Computed values

amorphous InGaZnO4 of low density (5.53 g/cm³), Zn atom (bonded to 4 O at 1.90 to 2.06 Å), defect-free, quenched sample 5
functional: r²SCAN
remark: such values missed their lab check; a learned potential made the glass
quadrupole coupling C_Q of ⁶⁷Zn: -21.4 MHz
field-gradient asymmetry η: 0.77

amorphous ternary oxide containing indium and zinc in a mole ratio of 1 to 3, Zn atom (bonded to 4 O; 2.99 Å from the defect) at an O vacancy holding two H (charge +2; as one H on metal and a hydroxyl; the missing O was bonded to 1 In and 3 Zn; nearest metals Zn at 1.9 Å, Zn at 1.9 Å, In at 2.4 Å, Zn at 2.5 Å and Zn at 3.0 Å)
functional: r²SCAN
remark: such values missed their lab check; a learned potential made the glass
quadrupole coupling C_Q of ⁶⁷Zn: -21.4 MHz
field-gradient asymmetry η: 0.89